Calculated properties

monoclinic LuBiO4 in P21/c
functional: r2SCAN shifted to the HSE06 gap
calculated absorption onset relative to the band gap: 0.16 eV
E_onset (direct absorption, α = 10/μm): 2.88 eV
direct optical absorption coefficient α at λ = 589 nm: 0.00 per μm
ideal solar cell efficiency for a 0.5 μm thick absorber with direct absorption only: 16.2 %

monoclinic CaMnCl6 in C2
functional: r2SCAN+U+rVV10 shifted to the HSE06 gap
calculated absorption onset relative to the band gap: 0.37 eV
E_onset (direct absorption, α = 10/μm): 2.64 eV
direct optical absorption coefficient α at λ = 589 nm: 0.00 per μm
ideal solar cell efficiency for a 0.5 μm thick absorber with direct absorption only: 13.4 %

monoclinic Tl2TbDySe4 in P2/m
functional: r2SCAN+rVV10 shifted to the HSE06 gap
remark: 4f levels left out
calculated absorption onset relative to the band gap: 1.16 eV
E_onset (direct absorption, α = 10/μm): 3.46 eV
direct optical absorption coefficient α at λ = 589 nm: 0.00 per μm
ideal solar cell efficiency for a 0.5 μm thick absorber with direct absorption only: 3.6 %

YAgOSe in P4/nmm
functional: r2SCAN shifted to the HSE06 gap
calculated absorption onset relative to the band gap: 0.04 eV
E_onset (direct absorption, α = 10/μm): 2.97 eV
direct optical absorption coefficient α at λ = 589 nm: 1.6 per μm
ideal solar cell efficiency for a 0.5 μm thick absorber with direct absorption only: 20.6 %